Simulation summary

Ti-substituted Pca2₁ Hf₀.₂₅Zr₀.₇₅O₂, 6.25% of cation sites, stress-free, one quasi-random Zr23Hf7Ti2O64 cell | GGA-PBEsol (remark: not checked against measurements) | lattice constant a: 5.242 Å | cell length b: 5.023 Å | c: 5.050 Å
uncovered (111) face of Y₂O₃ in its bixbyite form, C atom (in C3H9Si; bonded to 3 H and Si, and to Y of the surface) of reacted SiMe3Cl (split into C3H9Si (on O and Y) and Cl (on Y)), coverage 0.52 per nm² | HSE06 ΔSCF on r2SCAN+rVV10 geometries (remark: not checked against measurements; other products may be lower) | C 1s BE shift referenced to C attached to 3 H and one Si in chlorotrimethylsilane vapor: -0.49 eV